Calculated properties

Crystal	Space group	Method	Volume [Å³ per atom]
sulvanite Cu3NbTe4	P-43m	r2SCAN	26.5
strontium gallium sulfide (SrGa2S4)	I-4	r2SCAN	24.5
dithionitronium hexafluoroarsenate ((NS2)(AsF6))	C2/m	r2SCAN+D4	15.5
Hf2InB2	P-6m2	r2SCAN+rVV10	14.6